Calculated properties

r2SCAN ΔSCF on r2SCAN+rVV10 geometries gives a surface Co atom (bonded to 9 Co, and to Si of the adsorbate; level with the adsorbate-free surface's top heavy atom; one of 3 alike) beside reacted SiMe3Cl (split into C2H6Si (on Co), CH3 (on Co) and Cl (on Co)) on bare Co(0001) (coverage 1.19 per nm²) (remark: its lab check passed, but had no case like this; its calibration, in a metal, may not carry over; other products may be lower; about the mean of a spin-split line) a Co 2p3/2 BE (vs. EF, one-point calibration to experiment) of 778.42 eV.